Within optB88-vdW, ZrV2Te6 (C2/m, No. 12) (remark: doubtful: it includes the strain energy of another functional's geometry) is found to have a ΔH_f of -0.48 eV atom⁻¹. Within DFT (r2SCAN), the HfPd2Cu (100) surface (Pmmn, No. 59) (4.5 Å thick film) is found to have a mean nearest-neighbour (NN) spacing of 2.608 angstrom, a slab thickness between the outermost nuclei of 2.913 angstrom and a shortest interatomic distance d_min of 2.568 angstrom. the SrLaAu3 (110) surface (Cmcm, No. 63) (7.9 Å thick film) was studied in r2SCAN+SOC, where its electron work function equals 2.81 eV. W2Se3Te (P1, No. 1) was studied in r2SCAN+D3(BJ), where its cell length a equals 3.355 angstrom, its unit-cell edge length b equals 5.802 angstrom and its cell parameter along the c axis equals 13.85 angstrom. Within HSE12, CrAsTe (Pca21, No. 29) is found to have a net magnetic moment μ of 1.00 μB per atom. CoI3 (R-3, No. 148) was studied in DFT (r2SCAN), where its calculated VBM–CBM gap equals 0.99 eV. Cu2GeSTe2 (Cm) was studied in hybrid DFT (HSE06), where its DOS within ~0.4 eV of E_F equals 0.184 states/eV per atom. A (11-20) slab of Rb4BeP2 (film thickness ~9 Å, plane indexed on the ordered lattice, Cd replacing the outermost Be atoms) was studied in hybrid DFT (HSE06), where its VBM depth below vacuum equals 2.90 eV. The (11-20) surface of LaFe (R-3m) (7.9 Å film) was studied in WC, where its net magnetic moment μ equals 0.52 μB per atom. Ba2SiTeS3 (Cc, No. 9) was studied in DFT (PBEsol), where its ΔH_f equals -1.50 eV atom⁻¹. Within r2SCAN-L, the (110) surface of Mg5Zn (P4/mmm) (4.5 Å film) is found to have an electron work function of 3.59 eV. the Sr2CdO3 (100) surface (Immm, No. 71) (10.6 Å thick film) was studied in DFT (PBEsol), where its E_surf equals 1.25 J m⁻².